r²SCAN predicts that vacancy-assisted K migration in Ti (titanium) [P63/mmc, #194] (replacing titanium, with a titanium-site vacancy as its partner) (remark: a structure wasn't relaxed in its final electronic state) has a magnetic moment of K (at the transition state) of 0.04 μB, a relaxation volume (at the transition state) of 7.4 Å³ and a shortest K-Ti distance (at the transition state) of 2.91 Å.